Simulation summary

formula, symmetry, case, theory, mean atomic volume [Å³/atom]
ZrNi2Hg3, P6/mmm, -, vdW-DF2, 21.2
orthorhombic CaCu3PdZn2, "Fmm2, orthorhombic", -0.8% (001) biaxial strain, DFT-r2SCAN, 15.0